First-principles data

Ir-on-Ir(111) thermal ALD with an Ir(EtCp)(1,3-cyclohexadiene) half-cycle followed by the N2O half-cycle, doses: 10 Pa for 2 s then 100 Pa for 10 s, with 5 s purges, chd: 1,3-cyclohexadiene | a mean-field microkinetic model on optB88-vdW//rev-vdW-DF2 (worse than guessing on published processes) (remark: this model missed its lab check; the model has no sink for the precursor's carbon, so any that stays limits growth; no growth of Ir; that may be false, as this functional puts deposition too far uphill; the outcome rests on a by-product's vapour pressure, which is very unsure) | net Ir loading per cycle at T = 400 °C: 0.096 atoms/nm²